Simulation summary

1. CaLaSn2 in Amm2: r2SCAN meta-GGA mass per unit volume 5.53 g/cc, ΔE vs. competing phases 32 meV atom⁻¹, cohesive energy of the solid 3.96 eV atom⁻¹, density of states at the Fermi level 0.65 per eV per atom
2. K2Cu2SnTe4 in Fmm2: r2SCAN+rVV10 mass per unit volume 5.32 g/cc, ΔE vs. competing phases 22 meV atom⁻¹, cohesive energy of the solid 3.17 eV atom⁻¹
3. Cu₅S₄ in I4̄2m: r2SCAN meta-GGA mass per unit volume 5.03 g/cc, ΔE vs. competing phases 5 meV atom⁻¹, cohesive energy of the solid 3.75 eV atom⁻¹, density of states at the Fermi level 0.65 per eV per atom
4. AsNSr₂Zn in P2₁/m: r2SCAN+rVV10 compression modulus 59 GPa
5. B₂Ga₄O₉ in Pmn2₁: r2SCAN meta-GGA compression modulus 141 GPa
6. LaSbO4 in P21/c: r2SCAN+rVV10 compression modulus 153 GPa
7. ZrZn in Pm-3m, (221) surface: DFT-LDA γ_surf 2.11 J m⁻²
8. Sc₂Si₄Tc₃ in P2₁/c, interstitial P atom (Pᵢ): r2SCAN meta-GGA binding energy E_b of one inserted P atom -1.84 eV, lattice volume expansion due to a single phosphorus interstitial 16.7 Å3, net cell magnetic moment change ΔM for one added P atom 0.00 μ_B
9. Sc₅Se₂ in C2/c: r2SCAN meta-GGA shear modulus G 26 GPa, modulus of elasticity in tension 69 GPa
10. MoIr3 in P63/mmc, (0001) surface: r2SCAN meta-GGA γ_surf 2.72 J m⁻²
11. Ba₅Mn₄O₂₁Y₈ in I4/m, gap: HSE06, wavelength: 589, thickness: 500: an independent-particle absorption spectrum (r2SCAN+U, shifted to HSE06's gap) calculated optical absorption edge minus bandgap 0.81 eV, 589 nm refractive index 2.04, birefringence at 589 nm 0.029
12. As₂InK₂Na in Ibam: r2SCAN+rVV10 E_form -0.65 eV atom⁻¹
13. Y4CdS2 in Cmcm: DFT (PBEsol) mass per unit volume 5.24 g/cc, ΔE vs. competing phases 3 meV atom⁻¹, density of states at the Fermi level 0.77 per eV per atom
14. MnWO4 in P2/c: r2SCAN meta-GGA mass per unit volume 7.35 g/cc, ΔE vs. competing phases -89 meV atom⁻¹, cohesive energy of the solid 6.06 eV atom⁻¹; vs measured: density = 7.2 g/cm³
15. Pb₃SnTe₄ in P4/mmm: HSE06 hybrid DFT calculated smallest direct band-gap energy E_g,dir 0.65 eV
16. Hf₃Si₂ in P4/mbm: r2SCAN meta-GGA crystal elongation from the Wulff construction 1, Wulff shape flatness 1.02, weighted surface energy of the Wulff shape 2.183 J m⁻², formation energy of a 5 nm nanoparticle -0.539 eV atom⁻¹, sphericity Ψ of the equilibrium particle shape 0.96
17. Al₄NiZn in I4₁/amd: r2SCAN meta-GGA charge-current spin polarization P_j (majority spin positive) 0.00 %, lowest intraband plasma frequency over all polarization directions 6.62 eV, largest principal value of the plasma frequency tensor 7.03 eV, resistivity scaling figure of merit ρ_0 × λ 11.0 10⁻¹⁶ Ω m², (ρλ)_min (best transport axis) 10.6 10⁻¹⁶ Ω m², resistivity times electron mean free path along the axis where the product is largest 11.3 10⁻¹⁶ Ω m²
18. Ca6HfO8 in Fm-3m, temperature: 300: Boltzmann equation in PET-MAD, on a structure that the potential relaxed and DFT didn't Tr(κ_L)/3 at room temperature (BTE, ML interatomic potential) 7.64 W/(m K), largest principal value of the lattice thermal conductivity tensor at room temperature (machine learning interatomic potential, phonon BTE) 7.64 W/(m K), phonon thermal conductivity κ_ph in the direction where it is lowest, from the Boltzmann equation with an ML potential at room temperature 7.64 W/(m K), MLIP-based Boltzmann-transport lattice thermal conductivity anisotropy (highest/lowest direction) at room temperature 1.00, MLIP-BTE average κ_lat at room temperature with no isotope scattering 7.71 W/(m K), average phonon linewidth-to-frequency ratio at room temperature from the Boltzmann transport equation with a machine-learned interatomic potential 1.83 %
19. AlB₃Sc in R3̄m: r2SCAN meta-GGA cell volume per atom 10.2 Å^3/atom
20. bismuth arsenide in R3m: r2SCAN+rVV10 compression modulus 46 GPa
21. AlGaSeTe₂ in Cc: HSE06 hybrid DFT net spin moment 0.00 μ_B/atom
22. Cu₈GaNb₄O₃₂Sr₈Y₃ in Imm2: r2SCAN+U compression modulus 138 GPa
23. ZrNbNi6 in P-6m2, (10-10) surface, no spin: r2SCAN meta-GGA γ_surf 2.29 J m⁻²
24. Ga₅Pd₂Sc₅ in Immm: DFT (PBEsol) E_form -0.74 eV atom⁻¹